First-principles data

Nd2Zn4Ga2As7 in P-3m1 | DFT (r2SCAN) (remark: 4f moments left out) | net magnetization: 0.00 μB per atom
LaRu2As2 in I4/mmm | DFT (PBE) | net magnetization: 0.00 μB per atom
Sr$_2$CuTiO$_5$ in P4/mmm | DFT (r2SCAN) | net magnetization: 0.00 μB per atom
NaLuCr$_2$O$_8$ in I$\bar{4}$m2 | DFT (r2SCAN) | net magnetization: 0.00 μB per atom
TiAl$_2$ in Immm | DFT (r2SCAN) | net magnetization: 0.00 μB per atom
LaCuCdAs$_2$ in P3m1 | hybrid DFT (HSE06) | net magnetization: 0.00 μB per atom
Cs$_2$NaCeI$_6$ in Fm$\bar{3}$m | r²SCAN+rVV10 (remark: the magnetic order is undecided) | net magnetization: 0.10 μB per atom
CsRu$_2$As$_2$ in I4/mmm | DFT (r2SCAN) | net magnetization: 0.00 μB per atom